Simulation summary

With r²SCAN on r²SCAN+rVV10 geometries, we obtain for an O atom (in a molecule with no bond to the surface; bonded to H and C; accepting an H bond from O, donating an H bond to O) of intact adsorbed 2,2,6,6-tetramethyl-3,5-heptanedione (enol) on (0001)-oriented α-Al2O3 with its surface hydroxylated to 15.3 bridging OH per nm² (surface coverage 0.73 nm⁻²) a Bader charge of O (ground state) of -1.24 e, a Bader charge of O (with the core hole, counting its charge) of -0.79 e and an adsorbate's gain of Bader electrons with the core hole (which overstates the charge transfer) of 0.07.
Calculations on a pair made of a missing O atom and a missing Si atom (v_O–v_Si) in zircon (ZrSiO4) (charge -1, spin 1/2, about C1 symmetry, nucleus: Si with 4 O at 1.62 to 1.63 Å, 3.74 Å from the atom with the most spin) with PBEsol on HSE06 geometries (remark: this charge is never the stable one) yield a net spin on the atom (in its Voronoi cell) of 0.011 electrons.
With r²SCAN+rVV10//rev-vdW-DF2, we obtain for the reaction NiCl* → Ni* + Cl* on Ni/Si-terminated NiSi(010) (axes b < a < c) (remark: the same calculation in rev-vdW-DF2 missed its lab check; the saddle has no imaginary mode on a rigid slab; the saddle is mainly another motion than the bond's breaking) an activation barrier from the adsorbed reactant of 0.12 eV.
Calculations on the reaction F(g) → F(surface) on F/Rh(111) with 24.1 F atoms nm⁻² adsorbed on the originally clean surface (0.75 nm² surface cell) with r²SCAN+rVV10 (remark: this method missed its lab check; a rebuilt layer, which a real surface needn't reach; r2SCAN+rVV10's magnetism here may be an artefact) yield a mean reaction energy (from zero up to this coverage) of -3.23 eV.
With r²SCAN, we obtain for a Ga atom (bonded to 4 O; 2.08 Å from the defect) at an O vacancy (charge +2; the missing O was bonded to 2 In and 1 Ga; nearest metals Ga at 2.1 Å, In at 2.3 Å, In at 3.2 Å, In at 3.2 Å and Zn at 4.0 Å) in amorphous InGaZnO4 of low density (4.75 g/cm³) (remark: not checked against measurements; a learned potential made the glass; includes a lasting rearrangement of the glass; without the cell's charged background, about 0.2 eV higher per unit of positive charge; with the core hole its sign may differ) an initial-state Ga 1s binding-energy shift (relative to its element's mean in the defect-free film) of 0.31 eV and an initial-state Ga 1s binding-energy shift (relative to the same atom without the defect) of 0.24 eV.
Calculations on a pair made of a S-for-O substitution and a missing O atom (S_O–v_O) in monoclinic HfO2 (space group P2_1/c) (charge +1, spin 1/2, on the O site with 3 Hf at a mean 2.08 Å and the O site with 3 Hf at a mean 2.08 Å, about C1 symmetry, nucleus: Hf with 6 O at 2.03 to 2.28 Å and 1 S at 2.50 Å, 5.95 Å from the atom with the most spin) with PBEsol on HSE06 geometries (remark: hardly checked against measurements for such a metal; the orbital term is left out, and may be large; the isotropic part lacks core polarization) yield an isotropic ¹⁷⁷Hf hyperfine coupling a of 46.3 MHz and an axial ¹⁷⁷Hf hyperfine coupling b (A∥ = a + 2b) of 2.56 MHz.
Calculations on O vacancy in the vicinity of the a-Al2O3/a-HfO2 interface (0.1 Å into the a-Al2O3 from interface 1) with HSE06 (remark: one site in one model; shallow levels aren't counted; the defect moves or rebonds away from this site; a lower structure may be missing) yield a stable charge with the Fermi level at the VBM of amorphous HfO2 of 2 e and a stable charge with the Fermi level at the CBM of amorphous HfO2 of -2 e.
Calculations on Be on Ce's site in ceria (CeO2) (space group Fm-3m) (with the pure elements as reservoirs) with HSE06 (remark: a hybrid suits this metal reservoir poorly; not checked against measurements) yield a formation energy with Fermi level in mid gap of 9.07 eV, a most stable charge with Fermi level in mid gap of 2 e, a formation energy with Fermi level at valence band top (charge +4) of 3.11 eV, a formation energy with Fermi level at valence band top (charge +3) of 4.17 eV, a formation energy with Fermi level at valence band top (charge +2) of 5.44 eV and a formation energy with Fermi level at valence band top (charge -2) of 12.77 eV.
With harmonic transition-state theory on optB88-vdW//rev-vdW-DF2, we obtain for the reaction MoO(acac)* → Mo(acac)* + O* on Mo(321) (acac: acetylacetonate) (remark: the same calculation in rev-vdW-DF2 missed its lab check on barriers) a log10 of the forward rate constant in s⁻¹ (200 °C) of 3.6, a log10 of the forward rate constant in s⁻¹ (300 °C) of 5.2, a log10 of the forward rate constant in s⁻¹ (400 °C) of 6.3 and a log10 of the backward rate constant in s⁻¹ (300 °C, per site at unit coverages) of 8.5.
With LAK on r²SCAN geometries, we obtain for an O atom (bonded to 3 In and 1 Ga; 2.49 Å from the defect) at an O vacancy holding one H (charge -1; as H on metal; the missing O was bonded to 2 In, 1 Ga and 1 Zn; nearest metals Ga at 1.6 Å, In at 2.1 Å, In at 2.2 Å, Zn at 2.9 Å and Zn at 3.0 Å) in amorphous In-Ga-Zn oxide (In:Ga:Zn = 3:2:1) (remark: such values missed their lab check; a learned potential made the glass; it may ionize in a larger cell; metals trap two of the electrons, and in HSE06 such forms are almost never as stable as charge +1) a quadrupole coupling C_Q of ¹⁷O of -1.98 MHz.
Calculations on a C atom (bonded to 3 H and C; one of 6 alike) of intact adsorbed SiH2(NHtBu)2 on surface-hydroxylated m-ZrO2(-111) (4.5 OH_br/nm²) (surface coverage 0.75 nm⁻²) with PBEsol ΔSCF on r²SCAN+rVV10 geometries (remark: its lab check passed, but had no case like this; a bond of the surface opens) yield a core-level C 1s binding energy (from the vacuum level of the adsorbate-free surface, calibrated to one measured line) of 289.34 eV.
With LAK with a full core hole on r²SCAN geometries, we obtain for an O atom (neighbours Ga at 1.85 Å (which has 4 O), Ga at 1.94 Å (5 O), Ga at 2.05 Å (5 O); 2.5 Å from the defect) at an O vacancy (charge +2; the missing O was bonded to 3 Ga; nearest metals Ga at 2.2 Å, Ga at 2.5 Å, Ga at 2.5 Å, Ga at 3.0 Å and Ga at 3.6 Å) in amorphous Ga2O3 (remark: such values missed their lab check; a learned potential made the glass) a shift of the onset of the O K-edge absorption (relative to the same atom without the defect) of -0.72 eV and a shift of the centroid of the O K-edge absorption (relative to the same atom without the defect) of -0.38 eV.
Calculations on Ti at the Σ17 (410)[001] symmetric-tilt GB of fcc Cu (Cu-site substitution, solute areal density 3.79 nm⁻²) with PBEsol + Landauer transport (remark: the same calculation in r2SCAN missed its lab check on pure metals' clean boundaries; may not be converged) yield a specific resistance added to the clean boundary's of 0.293 fΩ m², a specific resistance of 0.421 fΩ m², a mean electron reflection probability of 32.4 % and a Landauer conductance per area of 0.7701 ×10¹⁵ S/m².
Calculations on a pair made of an O-for-N substitution and interstitial H (O_N–H_i) in β-Si3N4 (space group P6_3/m) (nitrogen site having 3 silicon neighbours, mean distance 1.74 Å, excess of spin-up over spin-down worth 1 μB at charge -1 and 0 μB at charge -2, charge -1 relaxed to a metastable form) with r²SCAN + one-dimensional multiphonon theory with HSE06 coupling (remark: one charge is never the lowest (negative U); it has rearranged away from the named sites; the pair isn't bound at some charges; one vibration describes it poorly; other routes probably dominate; depends on where the coupling is taken; such values missed their lab check badly, and real capture can be far faster) yield a direct multiphonon capture cross-section at 300 K (hole capture at charge -2) of 1.3e-19 cm².
With rev-vdW-DF2, we obtain for the reaction 2/3 ScSi(s) + SiH2I2(g) → 2/3 ScI3(s) + 5/3 Si(s) + H2(g) (remark: not checked against measurements) an electronic reaction energy of -1.97 eV, a reaction free energy with each gas at 1 bar (200 °C) of -1.68 eV, a reaction free energy with each gas at 1 bar (300 °C) of -1.62 eV and a reaction free energy with each gas at 1 bar (400 °C) of -1.57 eV.
Calculations on an N atom (in N2, which has no bond to the surface; bonded to N; one of 2 alike) of reacted N2O (split into N2 (with no bond to the surface) and O (on Al)) on Al(111) (clean surface) (surface coverage 0.91 nm⁻²) with r²SCAN ΔSCF on r²SCAN+rVV10 geometries (remark: not checked against measurements; other products may be lower) yield an initial-state part of the N 1s shift (relative to N bonded to N in gaseous N2O, after adding the adsorbate-free surface's work function) of 0.27 eV.
Calculations on aqueous-phase rupture of the Si-H bond of the Si model SiH(SiH3)2-H by OH⁻ accompanied by N(CH3)4⁺ (3 extra explicit H2O, [preassociated etchant] = 1 M, associative mechanism) with r²SCAN-D4/SMD//B3LYP-D4 (remark: this method missed its lab check; rough, as its top isn't a saddle) yield a log10 of the Eyring rate per bond in s⁻¹ (25 °C, 1 mol/L of preassociated etchant) of 0.6.
With r²SCAN+rVV10, we obtain for the reaction I* + H* → HI(g) (recombinative desorption) at two neighbouring top atoms (Si-I and Ge-H) on otherwise H-covered Si(111) (1.15 nm² cell) (remark: this method missed its lab check on barriers; no saddle was found) an activation barrier of 3.05 eV.
With r²SCAN on PBEsol geometries, we obtain for antisite disorder in RhSi (space group Pnma) (long-range order parameter 0.50, where 1 is ordered and 0 random) (remark: the lattice partly rebuilt itself on relaxing; a cell changed shape, which a film might not allow; not fully relaxed) a rough share of the projected density of states at the Fermi level (on Si) of 13 % and a rough share of the projected density of states at the Fermi level (on Rh) of 87 %.
With PBEsol, we obtain for the band of the rock of CH3 bonded to C (mixed with the C-C stretch of CH2 bonded to C and Si; wag of CH2 bonded to C and Si; one mode per cell) at the reacting site after the step O-H* + Si(nPr)Cl3 → O-Si(nPr)Cl2* + HCl on amorphous SiO2 with 4.1 OH per nm² (1.5 nm² cell) (remark: such values missed their lab check in r2SCAN+rVV10; one small patch, and a learned potential made the glass; the product may have lower forms) a harmonic wavenumber of 1056 cm-1.
With HSE06, we obtain for a K-for-Al substitution (K_Al) in Al8SbAs7 (space group F-43m) (ordered alloy, 16e, As×4 at 2.48 Å on average) a highest stable charge of 0.00 e and a lowest stable charge of -2 e.
With HSE06, we obtain for an In vacancy near the interface of Al2O3 on In-terminated InP(001) (1.2 Å into the InP from interface 1, the upper cation-terminated (001) face of InP against Al2O3, at a site bonded to 2 O + 2 P) (remark: one site in one model; a metastable level; the defect moves or rebonds away from this site; a charge may be bound only by the small cell; this method missed its lab check) a transition level above valence band of InP (+3/+2) of 0.72 eV, a transition level below conduction band of InP (+3/+2) of 0.61 eV, a transition level above valence band of amorphous Al2O3 (+3/+2) of 2.44 eV and a transition level below conduction band of amorphous Al2O3 (+3/+2) of 3.00 eV.
With transition-state theory with Eckart tunneling on CCSD(T)//ωB97X-D3(BJ), we obtain for the bimolecular gas-phase exchange ScBr3 + SiCl4 → ScBr2Cl + SiBrCl3 (remark: not checked against measurements; its basis overbinds saddles with such heavy atoms, so the barrier is probably too low) a log10 of the rate constant in cm³ molecule⁻¹ s⁻¹ (100 °C, high-pressure limit) of -21.1, a log10 of the rate constant in cm³ molecule⁻¹ s⁻¹ (200 °C, high-pressure limit) of -19.8, a log10 of the rate constant in cm³ molecule⁻¹ s⁻¹ (300 °C, high-pressure limit) of -18.9 and a log10 of the rate constant in cm³ molecule⁻¹ s⁻¹ (400 °C, high-pressure limit) of -18.2.
Calculations on a Ga atom (bonded to 4 O; to 5 O without the defect; 3.87 Å from the defect) at an O vacancy (charge +2; the missing O was bonded to 2 Ga and 1 Zn; nearest metals Ga at 1.8 Å, Zn at 2.4 Å, Ga at 2.5 Å, Ga at 3.2 Å and Ga at 3.5 Å) in a-Ga-Zn-O (cation ratio Ga:Zn = 5:1) with r²SCAN (remark: not checked against measurements; a learned potential made the glass; without the cell's charged background, about 0.2 eV higher per unit of positive charge; with the core hole its sign may differ) yield an initial-state Ga 1s binding-energy shift (relative to its element's mean in the defect-free film) of 0.28 eV and an initial-state Ga 1s binding-energy shift (relative to the same atom without the defect) of 0.21 eV.